Simulation summary

1. CdHgSeTe [P3m1], +2.25% shear strain between [0001] and [11-20]: DFT-LDA computed band-gap energy 0.00 eV
2. lithium titanium oxide (Li3Ti8O16) [P-4m2, tetragonal], +1.5% [001] uniaxial strain: optB88-vdW computed band-gap energy 0.00 eV
3. intermetallic Ti2TaWCo8 [P3m1, trigonal]: GGA-PBE computed band-gap energy 0.00 eV
4. silicon-I: GW (G0W0 from LDA) computed band-gap energy 1.14 eV [measured: band gap = 1.1 eV (diamond structure, 0 K)]
5. CdZnCl4, sheet, +1% biaxial strain in its plane: GGA-PBE computed band-gap energy 3.98 eV
6. ZrSi5N8 [I-4, tetragonal], +0.75% isotropic strain within the (001) plane: HSE06@PBE computed band-gap energy 4.83 eV
7. Hf2Zr3Ti3N8 [P2/m]: r²SCAN computed band-gap energy 0.00 eV
8. NbC [P63/mmc]: RPBE computed band-gap energy 0.00 eV [measured: NbC (phase not stated): band gap = 0 eV (a metal, no gap)]
9. double perovskite Ba2ScNbO6, +1.6% equibiaxial strain in (001), other strain components zero: GGA-PBEsol computed band-gap energy 2.65 eV
10. bridgmanite (magnesium metasilicate): GGA-PBEsol computed band-gap energy 5.79 eV [measured: MgSiO3 (enstatite, Pbca): band gap = 8.8 eV (300 K, normal-incidence specular reflectance)]
11. silica [P1, triclinic], -1% isotropic strain within the (001) plane: GGA-PBEsol computed band-gap energy 5.72 eV [measured: unstrained SiO2 (phase not stated): band gap = 8.8 eV (approximate value)]
12. chromium ditelluride, isolated sheet: GGA-PBEsol (remark: not the ground state) computed band-gap energy 0.00 eV
13. SnSi7 [Cm]: GFN1-xTB (tight binding) (remark: doubtful: the gap is so narrow that the bands may be crossed or inverted) computed band-gap energy 0.09 eV
14. ordered MoTe0.75S1.25 [Cm, monoclinic], -1.5% isotropic strain within the (100) plane: DFT-LDA computed band-gap energy 0.40 eV
15. ordered Hf0.5Zr0.5O2 [Pc, monoclinic], +1.6% isotropic strain within the (001) plane: HSE06@PBE computed band-gap energy 5.77 eV
16. PbZnSTe [R3m, rhombohedral], using the HgZnSTe cell parameters: rSCAN computed band-gap energy 0.54 eV
17. intermetallic AlAgCu2 [P-3m1, trigonal]: DFT-LDA computed band-gap energy 0.00 eV
18. CuCl2, sheet: GGA-PBE (remark: doubtful) computed band-gap energy 0.23 eV
19. Hf3ZrS5Se3 [Pm, monoclinic], +3% [100] uniaxial strain: HSE computed band-gap energy 1.22 eV
20. Ti2TaMoSe8 [Pmm2]: rev-vdW-DF2 computed band-gap energy 0.00 eV
21. titanium dioxide [P3_221, trigonal], +1.6% equibiaxial strain in (0001), other strain components zero: GFN1-xTB (tight binding) computed band-gap energy 3.09 eV [measured: unstrained TiO2 (phase not stated): band gap = 3.05 eV (at T above 800 K)]
22. ordered LiBr0.75Cl0.25 [Pm-3m, cubic]: GW (G0W0 from PBE) computed band-gap energy 7.43 eV
23. ordered W0.5Mo0.5O3 [P4/n, tetragonal], -0.75% [100] uniaxial strain: HSE06@PBE computed band-gap energy 2.26 eV
24. Pb3Ge3WO12 [R3, rhombohedral]: DFT-LDA computed band-gap energy 3.55 eV